Relaxed structures from a DFT study of these cases:
- an O vacancy with added H near the interface of orthorhombic Hf0.5Zr0.5O2(100) on amorphous Al2O3
- an O vacancy near the interface of orthorhombic Hf0.5Zr0.5O2(100) on amorphous Al2O3

They can include metastable forms and reference structures, such as a clean host or a free molecule. Learned potentials proposed many of the starting structures, and made any amorphous part.

A periodic cell (Al54HHf25O180Zr25, net moment 1 μB), relaxed in r2SCAN:
285
Lattice="11.3069 0 0 0.0483 11.343 0 0 0 24.4208" pbc="T T T"
O 6.196 1.585 0.094
O 7.102 3.962 0.074
O 3.62 8.179 0.107
O 7.515 8.685 0.1
O 4.481 10.765 0.086
O 1.392 3.4 0.169
O 4.683 4.473 0.212
O 8.617 6.118 0.156
O 10.073 10.077 0.375
O 8.93 2.168 0.453
O 11.122 6.443 0.51
O 1.799 10.984 0.519
Zr 6.411 11.093 0.941
Zr 4.138 6.384 1.046
Zr 1.904 1.639 1.143
Zr 8.858 4.263 1.152
Zr 11.09 8.314 1.224
Hf 1.073 5.064 1.416
Hf 9.858 0.619 1.54
Hf 5.535 3.041 1.455
Hf 7.539 7.22 1.497
Hf 3.242 9.732 1.455
O 3.781 1.821 1.796
O 8.159 10.944 1.952
O 10.647 4.023 2.052
O 1.537 8.598 2.057
O 5.919 6.173 2.218
O 9.431 7.927 2.414
O 0.399 1.143 2.492
O 2.788 5.645 2.525
O 5.077 10.217 2.464
O 7.301 3.417 2.567
O 6.058 1.217 2.693
O 3.854 8.005 2.726
O 1.621 3.402 2.782
O 8.359 5.679 2.791
O 10.559 10.286 2.85
O 0.359 6.406 3.092
O 7.082 8.545 3.099
O 2.63 10.951 3.106
O 9.375 1.77 3.195
O 4.864 3.943 3.21
Zr 4.337 0.657 3.716
Zr 8.791 9.671 3.704
Zr 11.131 2.904 3.78
Zr 2.1 7.441 3.785
Zr 6.575 5.143 3.863
Hf 7.543 1.86 4.069
Hf 3.058 4.099 4.11
Hf 9.867 6.387 4.074
Hf 5.313 8.67 4.081
Hf 0.79 10.912 4.091
O 3.153 2.035 4.612
O 9.978 4.352 4.646
O 0.924 8.872 4.634
O 7.701 11.13 4.608
O 5.421 6.628 4.687
O 0.127 1.293 5.125
O 2.393 5.84 5.129
O 9.197 8.114 5.091
O 4.672 10.407 5.111
O 6.919 3.551 5.189
O 5.785 1.324 5.351
O 1.29 3.57 5.401
O 8.075 5.856 5.386
O 3.537 8.145 5.372
O 10.352 10.388 5.424
O 8.824 2.042 5.815
O 4.33 4.312 5.833
O 11.108 6.582 5.807
O 6.604 8.863 5.803
O 2.069 11.098 5.822
Zr 1.933 1.805 6.405
Zr 8.722 4.105 6.414
Zr 4.213 6.388 6.404
Zr 10.989 8.651 6.4
Zr 6.495 10.926 6.379
Hf 9.962 0.635 6.718
Hf 5.479 2.895 6.736
Hf 0.949 5.164 6.723
Hf 7.748 7.448 6.721
Hf 3.245 9.722 6.734
O 3.775 1.73 7.268
O 10.558 4.01 7.286
O 6.065 6.285 7.251
O 1.522 8.595 7.284
O 8.309 10.824 7.281
O 0.435 1.132 7.734
O 2.719 5.68 7.716
O 7.24 3.437 7.774
O 9.51 7.97 7.768
O 5.038 10.223 7.778
O 6.147 1.169 8.002
O 1.582 3.417 8.039
O 8.428 5.699 8.006
O 3.893 7.979 7.993
O 10.636 10.227 8.033
O 9.368 1.791 8.469
O 4.877 4 8.48
O 0.35 6.312 8.454
O 7.154 8.541 8.482
O 2.66 10.819 8.484
Zr 4.392 0.604 9.035
Zr 11.069 2.905 9.04
Zr 6.598 5.184 9.024
Zr 2.113 7.408 9
Zr 8.827 9.762 9.089
Hf 0.809 10.844 9.292
Hf 7.561 1.875 9.421
Hf 3.073 4.034 9.355
Hf 9.856 6.439 9.352
Hf 5.359 8.618 9.401
O 5.339 6.564 9.826
O 3.138 1.982 9.873
O 0.905 8.812 9.913
O 7.713 11.195 9.948
O 10.035 4.42 9.98
O 2.382 5.755 10.243
O 0.138 1.225 10.293
O 6.978 3.628 10.379
O 9.257 8.159 10.449
O 4.666 10.352 10.444
O 8.032 5.948 10.576
O 5.686 1.41 10.663
O 1.271 3.509 10.704
O 3.495 8.091 10.657
O 10.353 10.444 10.663
O 8.879 2.109 11.126
O 6.675 8.868 11.099
O 4.284 4.253 11.199
O 11.08 6.648 11.218
O 2.038 10.934 11.194
Zr 1.871 1.595 11.493
Zr 4.083 6.296 11.607
Zr 11.066 8.745 11.642
Zr 8.613 4.23 11.672
Zr 6.429 10.879 11.786
Hf 0.808 5.085 11.888
Hf 7.84 7.459 11.991
Hf 10.001 0.735 12.059
Hf 3.413 9.63 12.061
Hf 5.349 2.77 12.194
O 5.897 6.69 12.394
O 10.457 4.15 12.642
O 3.405 1.967 12.711
O 2.345 5.987 12.737
O 8.525 10.813 12.681
O 0.403 1.651 12.914
O 1.427 8.575 12.868
O 7.106 3.47 12.981
O 8.366 5.775 13.15
O 6.074 1.076 13.195
O 9.593 8.194 13.192
O 10.994 10.393 13.307
O 3.831 7.787 13.392
O 9.446 1.996 13.84
Al 10.976 2.995 13.927
O 1.37 3.896 13.868
O 7.204 8.11 13.934
O 2.926 10.442 13.906
Al 5.513 7.521 14.001
Al 9.362 9.903 14.011
Al 2.866 2.869 14.14
O 4.399 3.74 14.116
Al 2.112 7.185 14.073
Al 7.904 2.666 14.32
Al 1.252 9.902 14.255
O 0.308 6.392 14.498
H 7.314 8.925 14.459
Al 6.457 0.142 14.681
Al 7.693 5.66 14.782
Al 10.142 7.345 14.758
O 5.908 5.927 14.855
Al 4.269 9.949 15.043
O 8.004 10.395 15.182
Al 4.44 5.036 15.251
O 2.779 5.792 15.344
O 1.709 8.418 15.342
O 7.143 1.6 15.422
O 8.117 4.057 15.422
Al 0.983 4.96 15.403
O 2.306 2.141 15.541
O 5.222 8.412 15.536
O 10.252 9.009 15.466
O 10.829 3.85 15.586
O 0.849 10.969 15.688
O 8.898 6.582 15.753
O 5.192 11.281 15.847
Al 1.687 0.932 16.536
O 3.294 9.964 16.565
Al 9.394 3.903 16.675
Al 11.147 9.938 16.684
Al 8.292 10.214 16.934
O 4.419 4.786 16.997
Al 2.324 8.626 16.997
Al 7.367 1.874 17.113
Al 6.104 8.084 17.056
O 1.195 5.208 17.233
O 9.113 2.247 17.298
O 7.857 8.565 17.329
O 6.647 6.389 17.442
Al 2.942 5.623 17.532
O 9.877 10.823 17.477
Al 4.408 11.025 17.501
O 7.352 0.193 17.72
Al 8.576 6.837 17.675
O 0.484 1.349 17.787
O 6.489 3.149 17.77
O 3.171 7.341 17.803
O 2.849 0.689 17.858
Al 5.959 4.768 17.894
O 0.841 9.15 17.89
O 9.04 5.038 17.987
O 5.368 9.393 17.957
Al 10.121 1.129 18.273
O 10.36 7.148 18.25
Al 0.227 5.835 18.59
O 5.119 0.317 18.997
Al 1.68 1.081 19.184
O 3.145 5.325 19.343
Al 0.085 8.304 19.33
Al 6.935 0.083 19.437
O 1.248 6.96 19.495
Al 5.038 9.183 19.64
O 5.897 4.869 19.658
O 8.01 6.775 19.706
O 10.228 2.115 19.793
O 1.707 2.832 19.766
O 10.879 4.731 19.795
Al 3.091 7.212 19.793
O 5.032 7.441 19.879
O 3.26 9.172 19.87
O 8.837 0.171 19.96
Al 9.07 5.114 19.964
O 0.56 11.175 19.997
O 9.857 8.883 20.142
O 8.14 3.686 20.323
Al 3.085 3.859 20.274
Al 6.337 6.4 20.324
Al 4.475 1.06 20.442
O 6.852 1.603 20.355
O 4.48 2.812 20.362
Al 0.113 3.198 20.423
O 6.451 10.013 20.357
O 2.799 0.519 20.504
Al 6.305 3.342 20.522
Al 8.631 1.966 20.631
Al 2.08 10.223 20.749
Al 10.279 10.574 20.66
O 0.851 8.916 20.98
Al 8.921 7.683 21.14
O 9.329 5.981 21.573
O 3.06 7.157 21.812
O 5.019 0.288 21.968
O 2.54 4.288 21.956
O 7.755 8.689 22.034
O 0.233 2.762 22.133
O 6.431 6.223 22.068
Al 6.337 10.298 22.106
O 6.268 3.486 22.315
O 8.764 2.04 22.395
O 0.476 6.343 22.442
Al 0.282 8.102 22.42
O 2.79 10.092 22.424
O 10.303 10.562 22.409
O 5.307 8.886 22.539
Al 2.136 5.895 22.648
Al 3.605 8.55 22.801
Al 1.807 2.979 22.928
O 9.877 7.979 22.909
Al 3.651 0.139 23.1
Al 6.594 7.761 23.094
Al 10.062 5.995 23.296
O 2.737 1.593 23.39
Al 7.35 2.466 23.446
Al 10.196 2.467 23.411
Al 6.053 4.96 23.407
Al 8.849 9.575 23.406
O 7.449 10.872 23.378
O 10.027 4.218 23.775
O 0.82 8.935 23.837
Al 0.247 10.677 23.823
O 11.133 1.1 24.24
O 5.914 6.675 24.319
O 2.41 5.835 24.379

A periodic cell (Al54HHf25O180Zr25, net moment 1 μB), relaxed in r2SCAN:
285
Lattice="11.3069 0 0 0.0483 11.343 0 0 0 24.4208" pbc="T T T"
O 6.193 1.594 0.088
O 7.101 3.967 0.057
O 3.611 8.184 0.107
O 7.513 8.699 0.113
O 4.477 10.776 0.091
O 1.381 3.411 0.16
O 4.683 4.483 0.217
O 8.615 6.125 0.154
O 10.071 10.089 0.374
O 8.955 2.179 0.478
O 11.121 6.455 0.513
O 1.803 10.992 0.518
Zr 6.412 11.097 0.94
Zr 4.132 6.389 1.05
Zr 1.899 1.652 1.137
Zr 8.858 4.262 1.146
Zr 11.087 8.329 1.224
Hf 1.067 5.07 1.414
Hf 9.858 0.623 1.541
Hf 5.531 3.043 1.455
Hf 7.537 7.218 1.5
Hf 3.24 9.734 1.456
O 3.778 1.823 1.792
O 8.159 10.947 1.957
O 10.643 4.032 2.062
O 1.537 8.595 2.059
O 5.918 6.167 2.225
O 9.432 7.922 2.414
O 0.399 1.139 2.492
O 2.786 5.639 2.524
O 5.079 10.21 2.462
O 7.299 3.412 2.566
O 6.054 1.216 2.695
O 3.853 7.998 2.724
O 1.62 3.396 2.777
O 8.359 5.674 2.79
O 10.564 10.271 2.844
O 0.362 6.396 3.1
O 7.084 8.539 3.102
O 2.63 10.943 3.11
O 9.376 1.76 3.211
O 4.864 3.935 3.215
Zr 4.337 0.644 3.717
Zr 8.793 9.663 3.704
Zr 11.132 2.896 3.781
Zr 2.101 7.431 3.785
Zr 6.579 5.129 3.863
Hf 7.54 1.847 4.074
Hf 3.058 4.086 4.11
Hf 9.868 6.372 4.073
Hf 5.314 8.656 4.08
Hf 0.788 10.904 4.087
O 3.151 2.022 4.613
O 0.926 8.863 4.636
O 7.694 11.117 4.607
O 9.978 4.338 4.655
O 5.423 6.611 4.695
O 0.125 1.282 5.128
O 2.394 5.824 5.131
O 9.199 8.099 5.09
O 4.668 10.391 5.104
O 6.917 3.535 5.199
O 5.785 1.307 5.366
O 1.29 3.554 5.401
O 8.075 5.837 5.383
O 3.538 8.127 5.37
O 10.345 10.378 5.416
O 8.817 2.023 5.832
O 4.327 4.288 5.841
O 11.107 6.565 5.81
O 6.606 8.846 5.798
O 2.064 11.084 5.82
Zr 1.933 1.788 6.404
Zr 8.72 4.086 6.421
Zr 4.211 6.363 6.403
Zr 10.988 8.638 6.396
Zr 6.494 10.903 6.383
Hf 9.96 0.617 6.72
Hf 0.941 5.144 6.721
Hf 7.752 7.426 6.717
Hf 3.235 9.702 6.724
Hf 5.481 2.874 6.753
O 3.771 1.714 7.276
O 10.558 3.978 7.291
O 6.065 6.263 7.262
O 1.518 8.565 7.28
O 8.313 10.806 7.276
O 0.431 1.118 7.741
O 2.713 5.652 7.723
O 7.247 3.409 7.799
O 9.518 7.942 7.767
O 5.026 10.199 7.757
O 6.131 1.15 8.037
O 1.582 3.392 8.042
O 8.429 5.676 8.001
O 3.877 7.948 7.985
O 10.65 10.205 8.019
O 9.368 1.744 8.506
O 4.875 3.983 8.487
O 0.35 6.275 8.461
O 7.16 8.521 8.455
O 2.653 10.814 8.471
Zr 4.372 0.583 9.046
Zr 11.078 2.865 9.05
Zr 6.608 5.145 9.027
Zr 2.093 7.396 9.009
Zr 8.847 9.725 9.074
Hf 3.057 4.042 9.338
Hf 5.359 8.573 9.348
Hf 0.808 10.845 9.3
Hf 9.861 6.391 9.362
Hf 7.57 1.808 9.462
O 5.353 6.535 9.822
O 3.167 1.996 9.902
O 0.918 8.823 9.918
O 7.681 11.13 9.923
O 10.003 4.341 9.98
O 0.163 1.214 10.327
O 2.392 5.752 10.261
O 6.917 3.564 10.433
O 9.267 8.114 10.437
O 4.666 10.29 10.396
O 8.046 5.857 10.573
O 3.502 8.071 10.645
O 10.309 10.439 10.634
O 5.682 1.327 10.746
O 1.29 3.508 10.722
O 6.688 8.797 11.043
O 8.818 1.99 11.217
O 4.307 4.287 11.182
O 11.105 6.604 11.194
O 2.096 10.965 11.161
Zr 1.88 1.602 11.53
Zr 4.116 6.338 11.624
Zr 8.639 4.148 11.691
Zr 11.065 8.757 11.666
Zr 6.402 10.702 11.722
Hf 0.85 5.095 11.911
Hf 7.884 7.386 11.983
Hf 3.397 9.618 12.037
Hf 5.344 2.871 12.096
Hf 10.03 0.59 12.178
O 5.936 6.713 12.394
O 10.488 4.13 12.639
O 3.479 1.995 12.718
O 8.496 10.693 12.742
O 2.41 5.967 12.762
O 1.504 8.529 12.816
H 7.248 1.268 12.883
O 0.402 1.643 12.958
O 7.096 3.421 13.016
O 8.368 5.707 13.148
O 11.16 10.368 13.11
O 6.348 1.029 13.182
O 9.671 8.088 13.154
O 3.896 7.812 13.402
O 7.358 8.269 13.822
O 9.412 2.028 13.907
Al 10.98 2.994 13.944
O 1.401 3.886 13.905
O 2.926 10.456 13.881
Al 5.653 7.684 13.962
O 4.436 3.826 14.098
Al 2.155 7.206 14.058
Al 8.686 9.503 14.092
Al 2.932 2.901 14.159
Al 1.247 9.924 14.191
Al 7.918 2.772 14.434
O 0.346 6.381 14.47
Al 6.437 0.2 14.836
Al 7.722 5.741 14.792
Al 10.215 7.362 14.757
O 5.96 6.057 14.851
Al 4.253 9.989 15.031
Al 4.49 5.146 15.219
O 1.642 8.443 15.306
O 7.863 10.519 15.327
Al 1 4.974 15.403
O 2.8 5.844 15.361
O 10.094 9.05 15.412
O 7.028 1.739 15.486
O 2.396 2.101 15.531
O 8.095 4.154 15.492
O 5.29 8.519 15.506
O 10.827 3.884 15.59
O 0.814 10.989 15.635
O 8.947 6.622 15.756
O 5.044 0.033 15.86
Al 1.694 0.92 16.504
O 3.269 9.963 16.543
Al 11.063 9.97 16.593
Al 9.409 3.978 16.695
O 4.457 4.861 16.968
Al 6.138 8.148 17.029
Al 2.258 8.653 16.968
Al 8.263 10.286 17.019
Al 7.34 1.954 17.181
O 1.195 5.237 17.226
O 9.098 2.311 17.272
O 6.666 6.45 17.44
O 7.879 8.617 17.375
Al 2.951 5.668 17.49
O 9.867 10.892 17.48
Al 4.364 11.029 17.518
O 0.498 1.417 17.738
Al 8.58 6.884 17.7
O 7.335 0.278 17.784
O 3.133 7.388 17.783
O 0.761 9.178 17.823
O 2.813 0.664 17.865
O 6.472 3.204 17.888
Al 5.964 4.841 17.911
O 5.366 9.432 17.939
O 9.019 5.079 18.012
Al 10.147 1.205 18.202
O 10.357 7.16 18.262
Al 0.239 5.858 18.602
O 5.078 0.309 19.027
Al 1.659 1.103 19.174
O 3.127 5.355 19.311
Al 0.064 8.346 19.309
Al 6.907 0.11 19.49
O 1.237 7.007 19.493
Al 5.012 9.229 19.623
O 1.681 2.855 19.749
O 5.876 4.938 19.674
O 7.998 6.813 19.722
O 10.197 2.111 19.766
O 10.87 4.743 19.79
Al 3.076 7.249 19.773
O 3.234 9.213 19.845
O 5.008 7.488 19.873
Al 9.057 5.138 19.973
O 0.535 11.201 19.97
O 8.764 0.167 20.06
O 9.842 8.909 20.139
O 4.454 2.846 20.337
O 8.132 3.702 20.323
Al 3.058 3.891 20.252
Al 6.32 6.461 20.341
O 6.809 1.637 20.378
Al 0.084 3.2 20.413
O 6.426 10.018 20.37
O 2.767 0.559 20.517
Al 4.448 1.093 20.459
Al 6.282 3.382 20.485
Al 8.602 1.972 20.641
Al 2.062 10.255 20.747
Al 10.255 10.602 20.662
O 0.835 8.951 20.973
Al 8.915 7.707 21.147
O 9.323 5.999 21.576
O 3.046 7.179 21.805
O 2.514 4.305 21.94
O 5.004 0.307 21.976
O 7.747 8.71 22.045
O 0.211 2.761 22.122
O 6.42 6.258 22.079
Al 6.322 10.31 22.116
O 6.234 3.522 22.292
O 8.74 2.066 22.406
O 0.468 6.364 22.439
Al 0.277 8.124 22.411
O 2.783 10.107 22.419
O 10.308 10.579 22.412
Al 2.127 5.912 22.643
O 5.298 8.903 22.559
Al 3.594 8.564 22.802
Al 1.788 2.989 22.915
O 9.873 7.999 22.906
Al 3.638 0.15 23.11
Al 6.589 7.784 23.112
Al 10.06 6.009 23.298
O 2.727 1.609 23.388
Al 7.297 2.491 23.405
Al 10.182 2.474 23.42
Al 6.046 4.982 23.406
Al 8.846 9.592 23.407
O 7.439 10.884 23.384
O 10.032 4.229 23.776
O 0.817 8.945 23.835
Al 0.248 10.688 23.821
O 11.138 1.108 24.238
O 5.913 6.689 24.333
O 2.408 5.841 24.374

A periodic cell (Al54HHf25O180Zr25, charge +3), relaxed in r2SCAN:
285
Lattice="11.3069 0 0 0.0483 11.343 0 0 0 24.4208" pbc="T T T"
O 6.201 1.571 0.096
O 7.1 3.955 0.07
O 8.609 6.127 0.149
O 3.612 8.178 0.104
O 7.473 8.726 0.123
O 4.488 10.757 0.091
O 1.384 3.405 0.172
O 4.683 4.473 0.223
O 10.065 10.091 0.363
O 8.947 2.163 0.458
O 11.116 6.452 0.519
O 1.81 10.98 0.524
Zr 6.427 11.064 0.922
Zr 4.134 6.377 1.04
Zr 1.91 1.642 1.134
Zr 8.862 4.258 1.133
Zr 11.092 8.335 1.213
Hf 5.538 3.023 1.445
Hf 1.066 5.065 1.406
Hf 9.867 0.616 1.525
Hf 7.531 7.217 1.486
Hf 3.244 9.722 1.453
O 3.786 1.8 1.812
O 8.172 10.938 1.97
O 10.647 4.019 2.06
O 1.542 8.581 2.06
O 5.919 6.17 2.227
O 9.437 7.915 2.41
O 0.407 1.125 2.49
O 2.792 5.628 2.524
O 5.085 10.198 2.474
O 7.308 3.399 2.561
O 6.069 1.197 2.693
O 3.861 7.987 2.729
O 1.632 3.38 2.775
O 8.366 5.667 2.78
O 10.59 10.249 2.828
O 0.374 6.382 3.108
O 7.095 8.528 3.115
O 2.644 10.923 3.126
O 9.39 1.748 3.203
O 4.876 3.923 3.216
Zr 4.352 0.631 3.698
Zr 8.807 9.656 3.677
Zr 11.143 2.883 3.755
Zr 6.587 5.12 3.837
Zr 2.114 7.412 3.768
Hf 7.552 1.836 4.043
Hf 9.872 6.372 4.045
Hf 3.068 4.076 4.09
Hf 5.321 8.647 4.072
Hf 0.803 10.887 4.068
O 3.17 2.008 4.627
O 9.996 4.336 4.646
O 0.949 8.85 4.646
O 7.713 11.104 4.625
O 5.436 6.604 4.698
O 0.155 1.266 5.126
O 2.414 5.813 5.133
O 9.216 8.092 5.09
O 4.688 10.381 5.136
O 6.939 3.524 5.182
O 5.795 1.298 5.354
O 1.298 3.547 5.394
O 8.086 5.833 5.37
O 3.55 8.116 5.388
O 10.357 10.366 5.398
O 8.849 2.017 5.812
O 4.338 4.279 5.842
O 11.12 6.558 5.814
O 6.613 8.839 5.82
O 2.079 11.06 5.849
Zr 1.953 1.776 6.369
Zr 8.759 4.08 6.363
Zr 4.237 6.35 6.386
Zr 11.019 8.624 6.356
Zr 6.519 10.895 6.354
Hf 9.995 0.611 6.676
Hf 5.507 2.87 6.705
Hf 0.968 5.142 6.687
Hf 7.771 7.418 6.685
Hf 3.265 9.684 6.725
O 3.793 1.711 7.3
O 10.586 3.988 7.286
O 6.093 6.257 7.254
O 1.545 8.547 7.309
O 8.344 10.793 7.289
O 0.459 1.101 7.743
O 2.732 5.639 7.726
O 7.276 3.404 7.755
O 9.536 7.941 7.771
O 5.063 10.184 7.827
O 6.169 1.143 8.008
O 1.608 3.368 8.027
O 8.476 5.667 7.983
O 3.91 7.933 8.023
O 10.698 10.174 7.993
O 9.414 1.763 8.455
O 4.919 3.982 8.482
O 0.38 6.27 8.476
O 7.185 8.499 8.487
O 2.704 10.793 8.52
Zr 4.397 0.594 9.001
Zr 11.082 2.887 9.01
Zr 6.672 5.141 8.973
Zr 2.106 7.375 8.987
Zr 8.908 9.686 8.999
Hf 3.091 3.997 9.272
Hf 9.879 6.377 9.342
Hf 0.82 10.867 9.265
Hf 7.617 1.889 9.355
Hf 5.386 8.599 9.363
O 5.426 6.54 9.836
O 3.206 1.984 9.913
O 7.773 11.176 9.905
O 10.017 4.361 9.98
O 1.013 8.846 9.981
O 0.159 1.229 10.316
O 7.059 3.596 10.344
O 2.476 5.698 10.268
O 9.312 8.102 10.45
O 8.061 5.893 10.575
O 4.742 10.347 10.567
O 10.331 10.432 10.589
O 5.801 1.349 10.677
O 1.302 3.544 10.719
O 3.547 8.043 10.682
O 8.896 2.011 11.148
O 6.731 8.879 11.067
O 4.405 4.15 11.208
O 11.217 6.622 11.211
O 2.042 11.007 11.175
Zr 1.868 1.664 11.48
Zr 4.224 6.148 11.493
Zr 11.046 8.765 11.623
Zr 6.683 10.863 11.563
Zr 8.657 4.138 11.657
Hf 0.949 5.134 11.931
Hf 3.246 9.582 11.902
Hf 7.867 7.405 11.978
Hf 10.069 0.657 12.12
Hf 5.339 2.642 12.196
O 5.791 6.843 12.473
O 10.551 4.189 12.637
O 3.43 1.964 12.738
O 8.499 10.713 12.671
O 2.562 6.171 12.787
O 0.43 1.668 12.935
O 1.598 8.59 12.87
O 7.096 3.25 12.963
O 8.255 5.687 13.129
O 9.642 8.051 13.115
O 11.102 10.332 13.096
O 5.931 0.597 13.178
O 4.481 9.004 13.439
O 7.343 8.402 13.787
O 9.471 1.993 13.854
Al 10.997 3.009 13.931
O 1.448 3.918 13.959
Al 5.733 7.738 14.05
O 2.788 10.705 13.958
Al 8.729 9.551 14.059
Al 2.916 2.862 14.188
O 4.412 3.762 14.199
Al 1.938 7.136 14.162
Al 1.134 9.927 14.226
H 2.703 0.311 14.262
Al 7.955 2.672 14.368
O 0.291 6.38 14.498
Al 10.098 7.319 14.734
Al 6.387 0.245 14.845
Al 7.685 5.625 14.806
O 5.946 6.016 14.835
Al 4.125 9.762 15.118
Al 4.453 5.147 15.246
O 2.353 1.719 15.29
O 2.763 5.89 15.335
O 1.719 8.47 15.306
O 7.817 10.532 15.263
O 6.967 1.753 15.431
O 8.154 4.053 15.437
O 10.079 9.008 15.365
Al 0.969 4.958 15.463
O 10.845 3.838 15.602
O 5.194 8.338 15.634
O 8.866 6.583 15.732
O 0.704 10.927 15.662
O 5.048 11.169 15.767
Al 1.594 0.842 16.539
Al 10.963 9.918 16.629
O 3.179 9.96 16.612
Al 9.41 3.891 16.718
O 4.386 4.857 16.988
Al 8.157 10.254 16.985
Al 7.315 1.946 17.144
Al 2.205 8.631 17.052
O 1.189 5.228 17.248
Al 6.072 8.075 17.15
O 9.066 2.238 17.295
O 7.816 8.577 17.351
O 6.636 6.385 17.469
O 9.759 10.831 17.457
Al 4.331 11.022 17.522
Al 2.927 5.664 17.594
O 7.225 0.261 17.71
Al 8.541 6.841 17.718
O 2.789 0.718 17.841
O 0.411 1.352 17.756
O 6.426 3.191 17.812
O 3.126 7.382 17.811
O 0.697 9.155 17.831
Al 5.903 4.803 17.936
O 9.045 5.045 17.991
O 5.325 9.438 17.963
O 10.319 7.162 18.244
Al 10.053 1.103 18.323
Al 0.19 5.859 18.61
O 5.038 0.324 19.021
Al 1.619 1.119 19.176
Al 11.326 8.333 19.33
Al 6.867 0.134 19.443
O 3.116 5.365 19.371
O 1.212 7.009 19.476
O 1.674 2.875 19.731
O 5.833 4.903 19.691
O 7.985 6.783 19.712
Al 5.002 9.238 19.659
O 10.204 2.175 19.785
O 10.857 4.774 19.826
Al 3.055 7.259 19.826
O 8.836 0.227 19.88
O 5.013 7.487 19.858
O 3.216 9.212 19.862
Al 9.045 5.136 19.996
O 0.501 11.194 19.953
O 9.799 8.906 20.14
O 8.095 3.72 20.32
Al 3.055 3.882 20.283
Al 6.302 6.431 20.343
O 6.83 1.631 20.362
O 4.443 2.829 20.362
Al 0.095 3.234 20.436
O 6.445 10.042 20.351
O 2.723 0.559 20.507
Al 4.401 1.082 20.464
Al 6.262 3.365 20.53
Al 8.608 2.014 20.625
Al 10.239 10.594 20.653
Al 2.033 10.256 20.753
O 0.802 8.95 20.969
Al 8.89 7.701 21.161
O 9.294 5.999 21.593
O 3.022 7.185 21.802
O 4.982 0.294 21.963
O 2.514 4.302 21.958
O 7.721 8.706 22.048
O 0.23 2.763 22.132
O 6.396 6.244 22.079
Al 6.314 10.312 22.103
O 6.238 3.494 22.319
O 8.752 2.058 22.388
O 0.453 6.36 22.439
Al 0.26 8.116 22.411
O 2.757 10.115 22.423
O 10.275 10.589 22.399
O 5.274 8.903 22.523
Al 2.112 5.909 22.648
Al 3.572 8.571 22.804
Al 1.799 2.985 22.932
O 9.856 8.005 22.906
Al 3.635 0.141 23.122
Al 6.557 7.783 23.104
Al 10.051 6.005 23.3
O 2.738 1.606 23.405
Al 7.325 2.465 23.427
Al 10.192 2.468 23.406
Al 6.048 4.965 23.411
Al 8.835 9.595 23.401
O 7.437 10.892 23.365
O 10.03 4.223 23.774
O 0.811 8.945 23.825
Al 0.244 10.688 23.807
O 11.147 1.103 24.233
O 5.915 6.683 24.335
O 2.403 5.841 24.375
